First-principles data

With Boltzmann equation in the hybrid HSE06, we obtain for Ag1 Cu1 Ge1 Hg1 Se4 (space group I-4, #82) (temperature: 300) an average κ_L at 300 K (HSE06, BTE) of 0.81 W/m·K, a HSE06-BTE phonon thermal conductivity at 300 K, minimised over all directions of 0.80 W/m·K, a κ_ph anisotropy ratio (max/min, 300 K, HSE06-BTE) of 1.01, a mean ratio of phonon linewidth to phonon frequency at 300 K from the Boltzmann equation with HSE06 force constants of 6.10 % and a κ_C/(κ_P + κ_C) at 300 K (phonon BTE, HSE06) of 13.00 %.
With Boltzmann equation in the hybrid HSE06+D3, we obtain for ZrS3 (space group P21/m) (temperature: 300) an average κ_L at 300 K (HSE06, BTE) of 13.21 W/m·K, a HSE06-BTE phonon thermal conductivity at 300 K, minimised over all directions of 2.38 W/m·K, a κ_ph anisotropy ratio (max/min, 300 K, HSE06-BTE) of 9.87, a mean ratio of phonon linewidth to phonon frequency at 300 K from the Boltzmann equation with HSE06 force constants of 0.90 % and a κ_C/(κ_P + κ_C) at 300 K (phonon BTE, HSE06) of 1.00 %.
Calculations on CaTe3O8 (space group C2/c) (temperature: 300) with Boltzmann equation in the hybrid HSE06 yield an average κ_L at 300 K (HSE06, BTE) of 4.08 W/m·K, a HSE06-BTE phonon thermal conductivity at 300 K, minimised over all directions of 2.63 W/m·K, a κ_ph anisotropy ratio (max/min, 300 K, HSE06-BTE) of 2.29, a mean ratio of phonon linewidth to phonon frequency at 300 K from the Boltzmann equation with HSE06 force constants of 1.70 % and a κ_C/(κ_P + κ_C) at 300 K (phonon BTE, HSE06) of 9.13 %.
Calculations on Hg1 Mg1 Se1 Te1 (space group R3m, #160) (temperature: 300) with Boltzmann equation in the hybrid HSE06 yield an average κ_L at 300 K (HSE06, BTE) of 2.92 W/m·K, a HSE06-BTE phonon thermal conductivity at 300 K, minimised over all directions of 2.27 W/m·K, a κ_ph anisotropy ratio (max/min, 300 K, HSE06-BTE) of 1.43, a mean ratio of phonon linewidth to phonon frequency at 300 K from the Boltzmann equation with HSE06 force constants of 3.86 % and a κ_C/(κ_P + κ_C) at 300 K (phonon BTE, HSE06) of 2.59 %.
With Boltzmann equation in the hybrid HSE06, we obtain for Br2 Sr2 Te1 (space group P-3m1, #164) (temperature: 300) (remark: relaxed again to a c axis 18% longer than its try's) an average κ_L at 300 K (HSE06, BTE) of 2.18 W/m·K, a HSE06-BTE phonon thermal conductivity at 300 K, minimised over all directions of 0.36 W/m·K, a κ_ph anisotropy ratio (max/min, 300 K, HSE06-BTE) of 8.52 and a mean ratio of phonon linewidth to phonon frequency at 300 K from the Boltzmann equation with HSE06 force constants of 1.76 %.
With Boltzmann equation in the hybrid HSE06, we obtain for Cu2 Fe1 I4 (space group I-42m, #121) (temperature: 300) (remark: without scattering by spins) an average κ_L at 300 K (HSE06, BTE) of 1.66 W/m·K, a HSE06-BTE phonon thermal conductivity at 300 K, minimised over all directions of 1.59 W/m·K and a κ_ph anisotropy ratio (max/min, 300 K, HSE06-BTE) of 1.13.
With Boltzmann equation in the hybrid HSE06, we obtain for LaPrS3 (space group Pnma) (temperature: 300) an average κ_L at 300 K (HSE06, BTE) of 2.58 W/m·K, a HSE06-BTE phonon thermal conductivity at 300 K, minimised over all directions of 1.74 W/m·K, a κ_ph anisotropy ratio (max/min, 300 K, HSE06-BTE) of 2.11, a mean ratio of phonon linewidth to phonon frequency at 300 K from the Boltzmann equation with HSE06 force constants of 2.02 % and a κ_C/(κ_P + κ_C) at 300 K (phonon BTE, HSE06) of 7.82 %.
Calculations on Ac2 Mn1 O5 (space group Pnma, #62) (temperature: 300) with Boltzmann equation in the hybrid HSE06 (remark: without scattering by spins) yield an average κ_L at 300 K (HSE06, BTE) of 1.53 W/m·K, a HSE06-BTE phonon thermal conductivity at 300 K, minimised over all directions of 1.02 W/m·K and a κ_ph anisotropy ratio (max/min, 300 K, HSE06-BTE) of 2.17.